DFT results

I elimination, SiI2OCH(CH2N(CH3)2)(CH3)* → SiIOCH(CH2N(CH3)2)(CH3)* + I*, on Ni/Si-terminated NiSi(010) (b < a < c axis convention)
functional: RPBE//rev-vdW-DF2
remark: the surface itself rearranges; may include a sideways shift of the top layer, which this method favours
energy barrier for the surface reaction from the adsorbed initial state: 0.15 eV

acetylacetone (enol) adsorbed on α-cristobalite SiO2(101) with 4.9 Cl per nm², coverage 0.61 per nm², intact
functional: HSE06-D3//r2SCAN+rVV10
remark: not checked against measurements
E_slab+ads − E_slab − E_ads,free: -0.47 eV

a-InGaZnO (In:Ga:Zn = 1:4:1), O atom (bonded to 1 In and 2 Ga; 3.31 Å from the defect) at an O vacancy (charge +2; the missing O was bonded to 1 Ga and 2 Zn; nearest metals Ga at 2.2 Å, Zn at 2.4 Å, Zn at 2.6 Å, Ga at 3.2 Å and Ga at 3.5 Å)
functional: LAK on r2SCAN geometries
remark: such values missed their lab check; a learned potential made the glass; includes a lasting rearrangement of the glass
NQCC C_Q for ¹⁷O: 5.68 MHz

a-In-Zn-O (cation ratio In:Zn = 1:2), O atom (bonded to 2 In and 2 Zn; 2.75 Å from the defect) at interstitial H (charge -1; as H on metal; nearest metals Zn at 1.6 Å, In at 1.8 Å, Zn at 2.3 Å, Zn at 3.3 Å and In at 3.4 Å)
functional: LAK on r2SCAN geometries
remark: such values missed their lab check; a learned potential made the glass; usually not the lowest form at this charge
NQCC C_Q for ¹⁷O: -3.67 MHz